Q: What does HISS give for interstitial H in the near-interface region of the Al2O3/Al0.25Ga0.75N(0001) system (a-Al2O3/Al0.25Ga0.75N(0001) (Ga face) interface 1, 2.4 Å into the a-Al2O3, 1 O bonded at q = +1, 3 Al bonded at q = -1) (remark: one site in one model; one charge is only metastable; its depth differs with its charge; the same calculation in HSE06 missed its lab check)?
A: The transition level above valence band of Al0.25Ga0.75N (+1/0) is 5.28 eV.

Task: estimate the hybrid DFT (HSE06) result for the H interstitial at Si3N4/polar Al0.25Ga0.75N interfaces (Si3N4 on N-face Al0.25Ga0.75N(000-1), interface 2, 5.8 Å deep in the Al0.25Ga0.75N, 1 N neighbours for q = +1, 3 Al for q = -1) (remark: one site in one model; its depth differs with its charge; this method missed its lab check).
Answer: transition level above valence band of Al0.25Ga0.75N (+1/-1) 3.26 eV, transition level below conduction band of Al0.25Ga0.75N (+1/-1) 0.46 eV, transition level above valence band of amorphous Si3N4 (+1/-1) 2.86 eV and transition level below conduction band of amorphous Si3N4 (+1/-1) 1.58 eV